Computed values

Task: estimate the optPBE-vdW result for Li3PSe4 (I-42m).
Answer: E_form -0.8 eV per atom